crystal, system, method, remark, result
amorphous InGaZnO4 of low density (4.75 g/cm³), "O atom (bonded to 2 In and 2 Zn at 2.01 to 2.57 Å), defect-free, quenched sample 7", r2SCAN with semicore states, such values missed their lab check; a learned potential made the glass, NQCC C_Q for ¹⁷O -3.07 MHz
amorphous In-Ga-Zn oxide (In:Ga:Zn = 10:1:1), "O atom (bonded to 4 In; 2.99 Å from the defect) at an O vacancy (charge +2; the missing O was bonded to 3 In and 1 Zn; nearest metals In at 2.5 Å, In at 2.5 Å, In at 2.6 Å, Zn at 2.7 Å and In at 3.3 Å)", LAK on r2SCAN geometries, such values missed their lab check; a learned potential made the glass, NQCC C_Q for ¹⁷O 1.65 MHz
amorphous oxide with a metal composition of In:Ga:Zn = 2:3:1, "O atom (bonded to 3 Ga at 1.84 to 2.11 Å), sample 1, generated by quenching, no defect introduced", LAK on r2SCAN geometries, such values missed their lab check; a learned potential made the glass, NQCC C_Q for ¹⁷O 4.04 MHz
amorphous oxide with a metal composition of In:Ga:Zn = 1:3:2, "O atom (bonded to 1 Ga and 3 Zn; 2.82 Å from the defect) at an O vacancy (charge 0; the missing O was bonded to 1 In, 1 Ga and 2 Zn; nearest metals Ga at 1.4 Å, Zn at 1.4 Å, In at 2.5 Å, Zn at 2.7 Å and Zn at 3.4 Å)", LAK on r2SCAN geometries, such values missed their lab check; a learned potential made the glass, NQCC C_Q for ¹⁷O -2.47 MHz
amorphous In-Ga-Zn oxide (In:Ga:Zn = 2:1:1), "O atom (bonded to 4 In; 3.49 Å from the defect) at interstitial H (charge -1; as a hydroxyl; nearest metals Ga at 2.4 Å, In at 2.7 Å, In at 2.7 Å, In at 2.8 Å and In at 2.8 Å)", r²SCAN, "such values missed their lab check; a learned potential made the glass; metals trap two of the electrons, and in HSE06 such forms are almost never as stable as charge +1; the sign means little, as η is near 1", NQCC C_Q for ¹⁷O 1.85 MHz; EFG tensor asymmetry 0.99
amorphous oxide with a metal composition of In:Ga:Zn = 4:2:3, "O atom (bonded to 2 In and 2 Zn; 3.31 Å from the defect) at an O vacancy (charge +2; the missing O was bonded to 2 In, 1 Ga and 1 Zn; nearest metals Zn at 2.0 Å, In at 2.3 Å, In at 2.4 Å, Ga at 2.5 Å and Ga at 2.7 Å)", HSE06 on r2SCAN geometries, such values missed their lab check; a learned potential made the glass, NQCC C_Q for ¹⁷O 3.93 MHz
a-In-Ga-O (cation ratio In:Ga = 1:1), "O atom (neighbours Ga at 1.98 Å (which has 5 O), In at 2.18 Å (6 O), In at 2.24 Å (6 O), In at 2.45 Å (4 O); 3.63 Å from the defect) at an O vacancy holding one H (charge -1; as H on metal; the missing O was bonded to 3 In; nearest metals In at 1.7 Å, In at 1.9 Å, In at 2.4 Å, Ga at 3.4 Å and In at 3.4 Å)", HSE06 on r2SCAN geometries, "such values missed their lab check; a learned potential made the glass; metals trap two of the electrons, and in HSE06 such forms are almost never as stable as charge +1", NQCC C_Q for ¹⁷O 2.40 MHz; EFG tensor asymmetry 0.11
amorphous oxide with a metal composition of In:Ga:Zn = 5:1:6, "O atom (bonded to 2 In and 2 Zn at 2.01 to 2.59 Å), sample 2, generated by quenching, no defect introduced", HSE06 on r2SCAN geometries, such values missed their lab check; a learned potential made the glass, NQCC C_Q for ¹⁷O 3.00 MHz
a-In-Zn-O (cation ratio In:Zn = 1:3), "O atom (bonded to 4 Zn; 3.84 Å from the defect) at interstitial H (charge +1; as a hydroxyl; nearest metals Zn at 2.3 Å, In at 2.7 Å, Zn at 2.7 Å, Zn at 2.8 Å and In at 2.8 Å)", HSE06 on r2SCAN geometries, such values missed their lab check; a learned potential made the glass, NQCC C_Q for ¹⁷O 2.40 MHz
amorphous oxide with a metal composition of In:Ga:Zn = 5:1:3, "O atom (bonded to 1 In, 1 Ga and 1 Zn; to 2 In, 1 Ga and 1 Zn without the defect; 2.85 Å from the defect) at an O vacancy (charge +2; the missing O was bonded to 3 In; nearest metals In at 2.1 Å, In at 2.4 Å, In at 2.5 Å, Ga at 3.1 Å and Zn at 3.5 Å)", LAK on r2SCAN geometries, such values missed their lab check; a learned potential made the glass, NQCC C_Q for ¹⁷O 4.50 MHz
amorphous oxide with a metal composition of In:Ga:Zn = 3:1:1, "O atom (bonded to 2 Ga and 1 Zn; to 2 In, 1 Ga and 1 Zn without the defect; 2.32 Å from the defect) at interstitial H (charge -1; as H on metal; nearest metals In at 1.9 Å, In at 1.9 Å, Ga at 2.7 Å, Zn at 3.0 Å and Zn at 3.0 Å)", HSE06 on r2SCAN geometries, such values missed their lab check; a learned potential made the glass; usually not the lowest form at this charge; includes a lasting rearrangement of the glass, NQCC C_Q for ¹⁷O 5.19 MHz
a-Ga-Zn-O (cation ratio Ga:Zn = 5:1), "O atom (of a hydroxyl; neighbours Ga at 1.88 Å (which has 5 O), Zn at 2.20 Å (5 O); H at 0.964 Å; 0.96 Å from the defect) at interstitial H (charge -1; as a hydroxyl; nearest metals Ga at 2.6 Å, Zn at 2.7 Å, Ga at 3.1 Å, Ga at 3.2 Å and Ga at 3.3 Å)", r²SCAN, "such values missed their lab check; a learned potential made the glass; metals trap two of the electrons, and in HSE06 such forms are almost never as stable as charge +1; includes a lasting rearrangement of the glass", NQCC C_Q for ¹⁷O -6.98 MHz; EFG tensor asymmetry 0.35